First-principles data

According to r²SCAN+rVV10, ordered Ga0.5Al0.5Sb (space group P-4m2) has a ΔH_f of -0.22 eV/atom.
At the r2SCAN level, Pr2BiN (space group P4/nmm) shows a ΔH_f of -1.36 eV/atom.
According to r²SCAN+rVV10, CoNb3Se8 (space group P-6m2) has a ΔH_f of -0.78 eV/atom.
According to r2SCAN, CuGePSe (space group R3m) has a ΔH_f of -0.20 eV/atom.
According to HSE06+D3, Cu2MgSnTe4 (space group I-42m) has a ΔH_f of -0.36 eV/atom.
At the HSEsol level, BiAl(BO3)2 (space group C2) shows a ΔH_f of -2.40 eV/atom.
According to r2SCAN, Zr2Be2Pb (space group Cmmm) has a ΔH_f of -0.32 eV/atom.
At the r2SCAN level, Rb3TlO3 (space group P21/c) shows a ΔH_f of -1.21 eV/atom.
At the r2SCAN level, Ni47Cu16In (space group I4/mmm) shows a ΔH_f of 0.06 eV/atom.
At the r2SCAN level, Rh4AlSi3 (space group R3) shows a ΔH_f of -0.87 eV/atom.
According to r²SCANh, α-BiFeO3 has a ΔH_f of -1.53 eV/atom.
According to r2SCAN, Y2ZnO4 (space group C2/m) has a ΔH_f of -3.17 eV/atom.
At the r2SCAN level, YZn3P3 (space group P6_3/mmc) shows a ΔH_f of -0.75 eV/atom.
According to r2SCAN, MnFe4Ga (space group P3m1) has a ΔH_f of -0.05 eV/atom.
At the r²SCAN+rVV10 level, Nd5GaBi3 (space group P6_3/mcm) shows a ΔH_f of -0.99 eV/atom.
At the rev-vdW-DF2 level, HgGa2Te2 (space group R-3m) shows a ΔH_f of -0.23 eV/atom.
According to r2SCAN, TlCuZrSe3 (space group Cmcm) has a ΔH_f of -1.03 eV/atom.
At the r2SCAN level, NiCuAl (space group Cmcm) shows a ΔH_f of -0.41 eV/atom.
According to r2SCAN, Ho2TeS2 (space group Immm) has a ΔH_f of -2.17 eV/atom.
At the r2SCAN level, Ba2Sr(PO4)2 (space group R-3m) shows a ΔH_f of -3.15 eV/atom.
At the r2SCAN level, Ho3AlN (space group Pm-3m) shows a ΔH_f of -1.10 eV/atom.
According to r2SCAN, Ca4CoO6 (space group R-3c) has a ΔH_f of -2.67 eV/atom.
According to HSE06, Ca23MgGe4O32 (space group Cmmm) has a ΔH_f of -2.75 eV/atom.
At the r2SCAN level, Rh18B11 (space group P1) shows a ΔH_f of -0.33 eV/atom.
According to r2SCAN, HfZrIr (space group Fmmm) has a ΔH_f of -0.74 eV/atom.
According to r2SCAN, Ba3Bi2Se6 (space group C2/m) has a ΔH_f of -1.48 eV/atom.
According to r²SCAN+rVV10, AgHg7Cd16Se16S8 (space group P1) has a ΔH_f of -0.54 eV/atom.
According to r²SCAN+U, La3TmCu28O48 (space group Fm-3) has a ΔH_f of -0.98 eV/atom.
According to r2SCAN, Ga4GeSb2Te (space group I-42m) has a ΔH_f of -0.23 eV/atom.
At the r²SCAN+rVV10 level, tetragonal Sr2CaWO6 shows a ΔH_f of -3.11 eV/atom.
According to r2SCAN, K2CuTaS4 (space group Fddd) has a ΔH_f of -1.26 eV/atom.
At the r2SCAN level, Lu2Re3Si5 (space group P4/mnc) shows a ΔH_f of -0.59 eV/atom.